1. Li3CrTi4N8 (space group C2/m): PBEsol volume 8.9 Å³ per atom
2. W2RhZn (space group P4/nmm), no spin: r2SCAN volume 14.8 Å³ per atom
3. LiV(PO4)F (space group P-1): r²SCAN+U volume 10.9 Å³ per atom
4. Bi4Te5 (space group C2/m): r²SCAN+rVV10 volume 34.9 Å³ per atom
5. MgNpTiO6 (space group P-31c): r2SCAN volume 11.4 Å³ per atom
6. YAg3PdO4 (space group Pnma): HSE06 volume 15.0 Å³ per atom
7. NiTi5P2S4 (space group Pmma): r2SCAN volume 15.8 Å³ per atom
8. In21Ti19N40 (space group P3), no spin: r2SCAN volume 13.0 Å³ per atom
9. LiCa3RuO6 (space group R-3c): HSE06 volume 11.9 Å³ per atom
10. MnRu2Se5 (space group Pca21): r²SCAN+rVV10 volume 18.7 Å³ per atom
11. Ag4(S2O7)(SO4) (space group P1): r²SCAN+rVV10 volume 13.3 Å³ per atom
12. GeMo2O7 (space group P21/c): r²SCAN+rVV10 volume 10.7 Å³ per atom
13. V9InSn2 (space group Cmcm): PBEsol volume 14.9 Å³ per atom
14. ZrTa2O7 (space group P-1): r²SCAN+rVV10 volume 12.2 Å³ per atom
15. BaMgMoO5 (space group P2_12_12_1): r2SCAN volume 15.2 Å³ per atom
16. Li5AsO (space group C2/m): r²SCAN+rVV10 volume 12.2 Å³ per atom